DFT results

Calculations on Mg-doped tetragonal (P42/nmc) HfO2 with Mg on 3.12% of cation sites and compensating vacancies on 1.56% of O sites (coherent with the (001) plane of the polar phase at -1% biaxial strain, in its own most stable orientation, one SQS supercell (Hf31MgO63)) with r2SCAN+rVV10 (remark: the tetragonal cell is distorted, and is tetragonal only on average) yield an effective number of nearest neighbors of Mg of 4.9, a mean bond length at Mg sites of 2.073 Å, an effective number of nearest neighbors of Hf of 6.6, a mean bond length at Hf sites of 2.125 Å, an effective number of nearest neighbors of O of 3.4 and a mean bond length at O sites of 2.127 Å.